{"compound": "breakdown of Ru(C2H5)(CO) already adsorbed on ruthenium (10-15) into Ru(CO)* and C2H5*", "method": "rev-vdW-DF2", "Ru-C distance in the transition state (breaking bond) [Å]": 2.91, "magnitude of the transition state's imaginary frequency (rigid slab) [cm-1]": 84, "net Bader charge on the adsorbate in the transition state [e]": -0.43, "zero-point correction to the forward barrier [eV]": 0.01}